DFT results

In₂GaAs₃ (space group I-4m2) ((001) biaxial strain, ε = -0.8%) was studied in PET-OMat-S (machine-learned potential) (remark: without LO-TO splitting), where its highest zone-center phonon equals 232 cm-1.
Within DFT (PBE), Li₂Co₃NbO₈ (space group P6₃mc) (uniaxial [11-20] strain of +2.4%) is found to have a mean transverse strain of -0.726 %.
MgCdZn2O4 (space group Amm2) (+1.6% uniaxial strain along [010], other dimensions held) was studied in DFT (r2SCAN), where its electron effective mass equals 0.23 m_e.
Within vdW-DF-C09, scandium orthotantalate (space group Pc) is found to have a volume of 11 Å³/atom.